Calculations on a Cl dopant on an O site neighboring an Y dopant on a Zr site in m-ZrO2 (charge -1, spin 1/2, on the O site with 3 Zr at a mean 2.09 Å, about C1 symmetry, nucleus: Zr with 7 O at 2.06 to 2.29 Å, 5.56 Å from the atom with the most spin) with hybrid DFT (HSE06) (remark: hardly checked against measurements for such a metal; much of the isotropic part may be the PAW potential's error; the isotropic part is numerically unsure by about 3 MHz; the orbital term is left out, and may be large; the isotropic part lacks core polarization) yield an isotropic hyperfine parameter a for zirconium-91 of -5.55 MHz.